ZrTiSe2S2 (P2/m) (under biaxial strain of +1.5% in the (100) plane) was studied in rev-vdW-DF2, where its calculated band gap equals 0.0 eV. Ruddlesden–Popper bilayer strontium ruthenate (I4/mmm) (under biaxial strain of -1% in the (110) plane) was studied in GGA-PBEsol, where its net magnetic moment equals 0.3 μB per atom.